First-principles data

## Ru-Ni-Pt compound RuNiPt4 in Amm2, #38
r2SCAN meta-GGA results
remark: doubtful: a missing or small moment may come from starting with too little spin, or none
alloy formation enthalpy from the Amm2 parent compounds RuNi5 and RuPt5: -82.21 meV/atom